Calculated properties

## rhombohedral KMg₄P₃ (R3̄m)
r2SCAN meta-GGA results
remark: without LO-TO splitting
top optical phonon: 408 cm-1

## HfZrRu2P2 (P-4m2)
HSE06 hybrid DFT results
computed band gap: 0.00 eV